Ni7AlGe2 (space group No. 139) by r²SCAN → formation energy -0.26 eV per atom